CrSb3S8 (space group R-3m), sheet, 2 layers / PBEsol+DMFT / highest long-lived on-site d-electron moment in the paramagnetic (PM) phase 2.223 μ_B / largest instantaneous d-electron local moment 2.752 μ_B
Y2ScGa9 (space group P4/mmm, no. 123), neutral Y interstitial, 24 atoms per supercell, pure elements as reference / PET-OMat-S (machine-learned potential) / defect formation energy 1.27 eV
BaCu2GaS4 (space group I-42m), (100) surface, 9.5 Å film / r2SCAN+D3(BJ)-ATM+SOC (remark: doubtful: the cell's symmetry or starting geometry may have kept it from a lower structure) / density of states within about 0.2 eV of the Fermi energy 0.641 states/eV per atom
Sb2SSe2 (space group R3m, no. 160) / PBEsol+D3 / electron effective mass m* 0.19 m₀
In3AsSb2 (space group P1, no. 1), neutral In monovacancy (next to 1 As, 2 In and 3 Sb), supercell of 36 atoms / mBEEF / density of states within about 0.4 eV of the Fermi energy 0.384 states/eV per atom
Ca2TiPt3Si4 (space group P-4m2, no. 115), neutral Si monovacancy (site 2 of 3), supercell of 40 atoms / DFT-PBEsol / density of states within about 0.4 eV of the Fermi energy 0.515 states/eV per atom
Ag2CuSbTe4(100) slab (space group I-42m, no. 121), 6.2 Å thick film / DFT (r2SCAN) / E_surf 0.38 J/m2
Pd4Pt2Ge3 (space group Amm2, no. 38) / PET-OMat-S (machine-learned potential) / E_form -0.50 eV atom⁻¹
BaSrSeTe (space group R3m), (11-20) surface, 11.6 Å film / DFT (r2SCAN) / E_surf 0.65 J/m2
Pd6Cu2Ge (space group C2/m) / hybrid DFT (HSE06) / calculated band gap 0.00 eV
BrI (space group Cmcm, no. 63) / PBEsol+D3(BJ) / hole effective mass (harmonic mean over directions) 1.308 m₀
Ru5Pt3 (space group Cmm2, no. 35), neutral Ru monovacancy (next to 4 Pt and 8 Ru), Ru-rich limit, 32-atom supercell / r2SCAN+SOC (remark: doubtful: it includes the strain energy of another functional's geometry) / defect formation energy 1.44 eV
Zr2FePtSb2 (space group I-42d, no. 122) / hybrid DFT (HSE06) / calculated largest gap near EF 1.547 eV / calculated energy gap between occupied and unoccupied states 1.547 eV
Ba6Mg7 (space group R-3m), neutral Ba vacancy (14-fold site), 26-atom cell / DFT (r2SCAN) / density of states within about 0.4 eV of the Fermi energy 0.962 states/eV per atom
Zr2ZnSi(010) slab (space group Amm2, no. 38), 7.6 Å thick film / rev-vdW-DF2 (remark: doubtful: it includes the strain energy of another functional's geometry) / E_surf 2.25 J/m2
V2W (space group I4/mmm, no. 139), neutral vanadium monovacancy, V-rich limit, 27-atom supercell / hybrid DFT (HSE06) (remark: doubtful: it includes the strain energy of another functional's geometry) / defect formation energy 3.57 eV
TaW4N5 (space group Cm), neutral O interstitial, 30-atom cell, from the pure elements / MS0 (remark: doubtful: it includes the strain energy of another functional's geometry) / defect formation energy 3.38 eV
Mn3Si (space group R-3m, no. 166) / DFT (r2SCAN) / bulk elastic modulus 153 GPa
Sr2PdGa3 (space group P-6m2, no. 187), neutral Pd interstitial, supercell of 24 atoms / DFT (r2SCAN) / density of states within about 0.4 eV of the Fermi energy 0.523 states/eV per atom
YPd2Al (space group P63/mmc, no. 194), Ni substitutional on Al, substitution level 1/8 / DFT-PBEsol / density of states within about 0.4 eV of the Fermi energy 0.548 states/eV per atom
TiSnTe4 (space group Cmc21) / r2SCAN+rVV10 / E_form -0.46 eV atom⁻¹
Sn4GeSi3 (space group R3m), neutral Si vacancy (next to 3 Ge and 1 Si), 32-atom cell / DFT-PBEsol (remark: doubtful: the average over energy may be far from the value at the Fermi level itself, and can even change the other way) / density of states within about 0.4 eV of the Fermi energy 0.247 states/eV per atom
Ti2WCo3Ge3(010) slab (space group Amm2, no. 38), 15.7 Å thick film / DFT-PBEsol / E_surf 2.56 J/m2
LaZnSi (space group F222, no. 22) / hybrid DFT (HSE06) / volume 22.4 Å^3/atom
LaFeIrSi2(100) slab (space group I-4m2, no. 119), 8.1 Å thick film / PET-OMat-S (machine-learned potential) / E_surf 1.71 J/m2
MgCd4HgTe6 (space group Cm), P substituting for Te (site 1 of 6), 1 in 18 / DFT (r2SCAN) / unit cell dimension a 15.24 Å / cell length b 4.584 Å / lattice constant c 13.07 Å / average distance from the dopant site to its 4 nearest neighbors 2.504 Å / per-atom volume change ΔV/V0 -1.926 %
ScNbSi(100) slab (space group I4/mmm, no. 139), 5.7 Å thick film / hybrid DFT (HSE06) / density of states within about 0.2 eV of the Fermi energy 0.570 states/eV per atom
epsilon-FeSi, In substitutional on Fe, substitution level 1/16 / DFT (r2SCAN) (remark: doubtful: the moment doesn't fit the electron count, so bands are partly filled on this k-mesh) / calculated energy gap between occupied and unoccupied states 0.000 eV
BaAg2SiSe2Te2(110) slab (space group Fmm2, no. 42), 10.9 Å thick film / hybrid DFT (HSE06) / mean distance to the closest neighbouring atom 2.585 Å / film thickness (nucleus to nucleus) 10.69 Å / separation of the closest pair of atoms 2.264 Å
Ti2Cr2CuTe8 (space group Imm2, no. 44) / DFT (r2SCAN) / calculated band gap 0.00 eV
BaTi2Nb2O6 (space group P4/mmm), neutral O vacancy (3-fold site), 33-atom cell, from the pure elements / BEEF-vdW (remark: doubtful: it includes the strain energy of another functional's geometry) / defect formation energy 5.70 eV
ScIrGa2 (space group Cmcm, no. 63) / rev-vdW-DF2 (remark: doubtful: it includes the strain energy of another functional's geometry) / E_form -0.68 eV atom⁻¹